compound; space group; theory; computed energy band gap [eV]; measured
Pb4SnTe5; I4/mmm; HSE; 0.87; Pb0.8Sn0.2Te (alloy, Fm-3m): band gap = 0.21 eV (300 K, p-type, electrolyte contact, near-surface region, capacitance-voltage extrapolation)